Task: estimate the r2SCAN+rVV10 with HSE06 band edges result for Ag2BaS2(0001) (P-3m1) deposited on Sb2Te3(0001) (R-3m).
Answer: valence band discontinuity ΔEv (positive if higher in Ag2BaS2) -0.324 eV and conduction band discontinuity ΔEc (positive if higher in Ag2BaS2) 1.45 eV

Q: What does r2SCAN+rVV10 with HSE06 band edges give for I41/a ZrGeO4(001) on Fd-3m Lu2Ti2O7(100)?
A: The valence band discontinuity ΔEv (positive if higher in ZrGeO4) is 0.157 eV and the conduction band discontinuity ΔEc (positive if higher in ZrGeO4) is 1.71 eV.

Q: What does r2SCAN+rVV10 with HSE06 band edges give for Cs2O(0001) (R-3m) deposited on Mg2Sn(111) (Fm-3m)?
A: The valence band discontinuity ΔEv (positive if higher in Cs2O) is -0.322 eV and the conduction band discontinuity ΔEc (positive if higher in Cs2O) is 1.90 eV.

Task: estimate the r2SCAN+rVV10 with HSE06 band edges result for CaCl2(100) (Pnnm) deposited on Ca4Bi2O(001) (I4/mmm).
Answer: valence band discontinuity ΔEv (positive if higher in CaCl2) -4.30 eV and conduction band discontinuity ΔEc (positive if higher in CaCl2) 1.82 eV

Task: estimate the r2SCAN+rVV10 with HSE06 band edges result for Fm-3m K2O(111) on I41/a SrWO4(001).
Answer: valence band discontinuity ΔEv (positive if higher in K2O) 4.76 eV and conduction band discontinuity ΔEc (positive if higher in K2O) 2.02 eV

Q: What does r2SCAN+rVV10 with HSE06 band edges give for F-43m CuBr(100) on Fd-3m ZnGa2O4(100), fit 2?
A: The valence band discontinuity ΔEv (positive if higher in CuBr) is 3.62 eV and the conduction band discontinuity ΔEc (positive if higher in CuBr) is 1.39 eV.

Task: estimate the r2SCAN+rVV10 with HSE06 band edges result for Fm-3m K2O(110) on Cc Cu2GeSe3(010).
Answer: valence band discontinuity ΔEv (positive if higher in K2O) -1.16 eV and conduction band discontinuity ΔEc (positive if higher in K2O) 1.57 eV

Task: estimate the r2SCAN+rVV10 with HSE06 band edges result for AgAlS2(101) (I-42d) deposited on BaSnO3(100) (Pm-3m).
Answer: valence band discontinuity ΔEv (positive if higher in AgAlS2) 1.42 eV and conduction band discontinuity ΔEc (positive if higher in AgAlS2) 2.03 eV

Task: estimate the r2SCAN+rVV10 with HSE06 band edges result for PtF4(110) (Fdd2) deposited on Th3N4(0001) (R-3m).
Answer: valence band discontinuity ΔEv (positive if higher in PtF4) -2.16 eV and conduction band discontinuity ΔEc (positive if higher in PtF4) -1.09 eV

Q: What does r2SCAN+rVV10 with HSE06 band edges give for P63/mmc BaNiO3(11-20) on Fm-3m SrS(100)?
A: The valence band discontinuity ΔEv (positive if higher in BaNiO3) is -1.98 eV and the conduction band discontinuity ΔEc (positive if higher in BaNiO3) is -2.20 eV.

Task: estimate the r2SCAN+rVV10 with HSE06 band edges result for Ag2SeO4(001) (Fddd) deposited on MgBr2(0001) (P-3m1).
Answer: valence band discontinuity ΔEv (positive if higher in Ag2SeO4) 0.923 eV and conduction band discontinuity ΔEc (positive if higher in Ag2SeO4) -2.50 eV

Q: What does r2SCAN+rVV10 with HSE06 band edges give for ZnSnP2(100) (I-42d) deposited on TiO2(112) (I41/amd)?
A: The valence band discontinuity ΔEv (positive if higher in ZnSnP2) is 2.85 eV and the conduction band discontinuity ΔEc (positive if higher in ZnSnP2) is 0.979 eV.

Q: What does r2SCAN+rVV10 with HSE06 band edges give for HfSe2(0001) (P-3m1) deposited on ZrO2(111) (Fm-3m), fit 2?
A: The valence band discontinuity ΔEv (positive if higher in HfSe2) is 2.31 eV and the conduction band discontinuity ΔEc (positive if higher in HfSe2) is -1.69 eV.

Task: estimate the r2SCAN+rVV10 with HSE06 band edges result for SnO2(100) (P42/mnm) deposited on Si2N2O(110) (Cmc21).
Answer: valence band discontinuity ΔEv (positive if higher in SnO2) -1.12 eV and conduction band discontinuity ΔEc (positive if higher in SnO2) -4.91 eV

Q: What does r2SCAN+rVV10 with HSE06 band edges give for GaN(0001)B (P63mc) deposited on SrH2(001) (Pnma), fit 2?
A: The valence band discontinuity ΔEv (positive if higher in GaN) is 1.99 eV and the conduction band discontinuity ΔEc (positive if higher in GaN) is 0.975 eV.

Q: What does r2SCAN+rVV10 with HSE06 band edges give for BeO(10-10) (P63mc) deposited on TaBO4(110) (I41/amd)?
A: The valence band discontinuity ΔEv (positive if higher in BeO) is 2.11 eV and the conduction band discontinuity ΔEc (positive if higher in BeO) is 6.41 eV.

Q: What does r2SCAN+rVV10 with HSE06 band edges give for GeSb2Te4(0001) (R-3m) deposited on ZnS(110) (F-43m)?
A: The valence band discontinuity ΔEv (positive if higher in GeSb2Te4) is 1.71 eV and the conduction band discontinuity ΔEc (positive if higher in GeSb2Te4) is -1.46 eV.

Q: What does r2SCAN+rVV10 with HSE06 band edges give for Li2S(110) (Fm-3m) deposited on CuGaSe2(101) (I-42d), fit 2?
A: The valence band discontinuity ΔEv (positive if higher in Li2S) is -1.57 eV and the conduction band discontinuity ΔEc (positive if higher in Li2S) is 1.39 eV.

Q: What does r2SCAN+rVV10 with HSE06 band edges give for BaCl2(100) (Pnma) deposited on Si(111) (Fd-3m)?
A: The valence band discontinuity ΔEv (positive if higher in BaCl2) is -4.00 eV and the conduction band discontinuity ΔEc (positive if higher in BaCl2) is 1.14 eV.

Q: What does r2SCAN+rVV10 with HSE06 band edges give for Pna21 ZnCl2(110) on Pnma SrCaGe(101)?
A: The valence band discontinuity ΔEv (positive if higher in ZnCl2) is -4.50 eV and the conduction band discontinuity ΔEc (positive if higher in ZnCl2) is 0.211 eV.

Task: estimate the r2SCAN+rVV10 with HSE06 band edges result for P3121 BaZnO2(10-10) on I41/a NbO2(100).
Answer: valence band discontinuity ΔEv (positive if higher in BaZnO2) -2.33 eV and conduction band discontinuity ΔEc (positive if higher in BaZnO2) 0.129 eV

Q: What does r2SCAN+rVV10 with HSE06 band edges give for P4/nmm SrTiN2(001) on Fd-3m Si(100), fit 2?
A: The valence band discontinuity ΔEv (positive if higher in SrTiN2) is -0.358 eV and the conduction band discontinuity ΔEc (positive if higher in SrTiN2) is 0.443 eV.

Task: estimate the r2SCAN+rVV10 with HSE06 band edges result for BaF2(110) (Fm-3m) deposited on Cu2MgSiS4(010) (Pmn21).
Answer: valence band discontinuity ΔEv (positive if higher in BaF2) -3.63 eV and conduction band discontinuity ΔEc (positive if higher in BaF2) 2.09 eV

Q: What does r2SCAN+rVV10 with HSE06 band edges give for GaP(110) (F-43m) deposited on Sb2S3(100) (Pnma)?
A: The valence band discontinuity ΔEv (positive if higher in GaP) is 0.720 eV and the conduction band discontinuity ΔEc (positive if higher in GaP) is 1.15 eV.

Q: What does r2SCAN+rVV10 with HSE06 band edges give for Cmm2 V2MoO8(010) on Pnma SrV2O6(101), fit 2?
A: The valence band discontinuity ΔEv (positive if higher in V2MoO8) is 0.483 eV and the conduction band discontinuity ΔEc (positive if higher in V2MoO8) is -1.77 eV.

Q: What does r2SCAN+rVV10 with HSE06 band edges give for InGaSb2(112) (P-4m2) [zincblende (110)] deposited on BaBiO3(111) (C2/m)?
A: The valence band discontinuity ΔEv (positive if higher in InGaSb2) is 0.962 eV and the conduction band discontinuity ΔEc (positive if higher in InGaSb2) is 0.486 eV.

Q: What does r2SCAN+rVV10 with HSE06 band edges give for C2/c Nb2O5(100) on P63/mmc InGaO3(0001)?
A: The valence band discontinuity ΔEv (positive if higher in Nb2O5) is 0.0711 eV and the conduction band discontinuity ΔEc (positive if higher in Nb2O5) is 0.881 eV.

Q: What does r2SCAN+rVV10 with HSE06 band edges give for P-3m1 SrZn2P2(0001) on Fm-3m MgS(100), fit 2?
A: The valence band discontinuity ΔEv (positive if higher in SrZn2P2) is 1.79 eV and the conduction band discontinuity ΔEc (positive if higher in SrZn2P2) is -0.594 eV.

Q: What does r2SCAN+rVV10 with HSE06 band edges give for SrAs(10-10) (P-62m) deposited on CuGaSe2(101) (I-42d)?
A: The valence band discontinuity ΔEv (positive if higher in SrAs) is 0.0640 eV and the conduction band discontinuity ΔEc (positive if higher in SrAs) is -0.728 eV.

Q: What does r2SCAN+rVV10 with HSE06 band edges give for I-42d CuGaTe2(103) on Fd-3m Si(100)?
A: The valence band discontinuity ΔEv (positive if higher in CuGaTe2) is 0.369 eV and the conduction band discontinuity ΔEc (positive if higher in CuGaTe2) is 0.453 eV.

Q: What does r2SCAN+rVV10 with HSE06 band edges give for Bi2Te2S(0001) (R-3m) deposited on Ta3N5(001) (Cmcm)?
A: The valence band discontinuity ΔEv (positive if higher in Bi2Te2S) is -0.259 eV and the conduction band discontinuity ΔEc (positive if higher in Bi2Te2S) is -2.26 eV.

Q: What does r2SCAN+rVV10 with HSE06 band edges give for CaTe(100) (Fm-3m) deposited on Ar(100) (Fm-3m), fit 2?
A: The valence band discontinuity ΔEv (positive if higher in CaTe) is 6.55 eV and the conduction band discontinuity ΔEc (positive if higher in CaTe) is -1.84 eV.